Simulation summary

ZrRhAs (P31m), neutral Rh-on-Zr antisite, 27-atom cell, from the pure elements by hybrid DFT (HSE06) (remark: doubtful: it includes the strain energy of another functional's geometry) → ΔEf 2.65 eV
HfPt2S2Se4 (P3m1, No. 156), neutral S vacancy (V_{S}) (next to 3 Hf), 36-atom cell, from the pure elements by MS0 (remark: doubtful: it includes the strain energy of another functional's geometry) → ΔEf 4.22 eV
Ba3Sr2Ca (Cmmm, No. 65), neutral Ba-on-Sr antisite (Ba_{Sr}), 24-atom cell, from the pure elements by hybrid DFT (HSE06) (remark: doubtful: it includes the strain energy of another functional's geometry) → ΔEf -0.01 eV
Y3Ni2Si2 (010) (Immm, No. 71), 8.1 Å film by optPBE-vdW → DOS near EF (about ±0.2 eV) 0.975 states/eV per atom
TaPt (Pmma), neutral Ta vacancy (site 2 of 2), 24-atom cell by DFT-PBEsol → DOS near EF (about ±0.4 eV) 0.610 states/eV per atom
RuCu8Al3 (P3m1), neutral Al vacancy (next to 5 Cu and 3 Ru), 48-atom cell by DFT (r2SCAN) → DOS near EF (about ±0.4 eV) 0.378 states/eV per atom
W3Si4 (I4/mmm, No. 139) by PET-MAD-S 1.6 (machine-learned potential) (remark: without LO-TO splitting) → highest phonon wavenumber at q = 0 (without LO–TO splitting) 436 cm^-1
MnSe (P63/mmc), (11-20) surface, 7.5 Å film by hybrid DFT (HSE06) (remark: not the ground state) → largest atomic spin magnetic moment 4.413 μB
NiFe (I41/amd), (101) surface, 12.5 Å film by rev-vdW-DF2 → DOS near EF (about ±0.2 eV) 1.183 states/eV per atom, electron spin polarization in an energy window around EF -72.50 %, largest atomic spin magnetic moment 2.828 μB
Ag4Cu (100) (Cmcm, No. 63), 5.9 Å film by EAM (force field) → surface formation energy 0.97 J/m^2
Cd2Be4Se5S (P1, No. 1) by hybrid DFT (HSE06) → atomic volume 19.8 Å³ per atom
chalcopyrite silver aluminum disulfide by DFT (r2SCAN) → GH 20.42 GPa, E_VRH 55.91 GPa, C11 92.58 GPa, C12 61.59 GPa, C13 61.82 GPa, C33 83.78 GPa
AcHO2 (100) (P21/m, No. 11), 8.7 Å film by SevenNet-0 (machine-learned potential) → surface formation energy 0.42 J/m^2
ZrTiC (001) (C2/m, No. 12), 10.8 Å film by DFT-PBEsol → DOS near EF (about ±0.2 eV) 0.917 states/eV per atom
Hf4MoPd (P4/mmm), (110) surface, 11.7 Å film by DFT (r2SCAN) → DOS near EF (about ±0.2 eV) 1.122 states/eV per atom
LaY2Sc3O9 (P1), Ca substituting for Y (site 1 of 2), 1 in 4 by DFT (r2SCAN) → lattice parameter a 3.419 Å, lattice constant b 7.042 Å, cell length c 8.534 Å, ⟨dNN⟩ (dopant site, 7-fold coordination) 2.457 Å, relative change in volume per atom 0.927 %
ScAgZn2 (110) (Fm-3m, No. 225), 13.5 Å film by r2SCAN+SOC (remark: doubtful: it includes the strain energy of another functional's geometry) → surface formation energy 1.28 J/m^2
cubic potassium fluorogermanate (110), 5.8 Å film by DFT (r2SCAN) → ionization potential (IP) 9.04 eV
Zr4NbNi5Sn5 (R3m), Ge substituting for Sn (site 5 of 5), 1 in 15 by DFT-PBEsol → substitution energy E_sub -0.13 eV
YSc2ZrSb2 (100) (I4mm, No. 107), 6.2 Å film by DFT (LDA) → calculated band gap 0.00 eV
Ga8TeSe5S2 (P3m1), neutral S-on-Ga antisite (site 7 of 8), 48-atom cell by PBEsol+D3 (remark: doubtful: the moment doesn't fit the electron count, so bands are partly filled on this k-mesh) → net spin magnetic moment per cell 0.795 μB, largest atomic spin magnetic moment 0.261 μB
SrTl2O2 (R-3m, No. 166) by vdW-DF-cx (remark: doubtful) → harmonic average of the effective mass of holes over crystal directions 0.465 m₀
Sr2Ca6Ir (111) (Fm-3m, No. 225), 6.5 Å film by DFT-PBEsol (remark: doubtful) → DOS near EF (about ±0.2 eV) 0.808 states/eV per atom
Sn2Si4C3Ge3 (Pm, No. 6), neutral Ge vacancy (V_{Ge}) (site 2 of 3), 24-atom cell by r2SCAN+rVV10 → DOS near EF (about ±0.4 eV) 0.177 states/eV per atom
Ti4NiAgAl6 (Imm2, No. 44) by HSEsol → DOS near EF (about ±0.4 eV) 0.468 states/eV per atom
Ba2Y2Bi2S (100) (I4/mmm, No. 139), 7.7 Å film by rev-vdW-DF2 → WF 2.94 eV
BiSbSe3 (Pmn21, No. 31) by r2SCAN+D3(BJ) → calculated direct gap Eg,dir 1.137 eV
YAgAl4Ge2 (11-20) (R-3m, No. 166), 6.3 Å film by HISS (remark: doubtful) → calculated direct gap Eg,dir 0.284 eV
MgCd2Zn2Se5 (R3m) by DD-RSH-CAM → calculated max. energy gap near EF 2.420 eV, calculated E_gap (HOMO-LUMO) 2.420 eV
CdHg4S5 (I-4, No. 82) by hybrid DFT (HSE06) → calculated band gap 0.72 eV
CdO (cadmium(II) oxide) (P3m1, No. 156), substitutional Al on the Cd site (Al_{Cd}) (site 2 of 6), 1 in 24 by vdW-DF (remark: doubtful: the moment doesn't fit the electron count, so bands are partly filled on this k-mesh) → net spin magnetic moment per cell 0.508 μB, largest atomic spin magnetic moment 0.021 μB
BaSr3S4 (Cmmm, No. 65), neutral Ba-on-Sr antisite (Ba_{Sr}) (site 2 of 2), 48-atom cell, from the pure elements by hybrid DFT (HSE06) (remark: doubtful: it includes the strain energy of another functional's geometry) → ΔEf 0.03 eV